First-principles data

wurtzite BeO [P63mc], interstitial Cr by DD-RSH-CAM → Cr–O nearest-neighbour bond length for charge +4 1.79 Å, Cr–O nearest-neighbour bond length for charge +3 1.88 Å, Cr–O nearest-neighbour bond length for charge +2 1.90 Å, Cr–O nearest-neighbour bond length for charge +1 1.98 Å, Cr–Be nearest-neighbour bond length for charge -3 1.83 Å, Cr–O nearest-neighbour bond length for charge -4 1.97 Å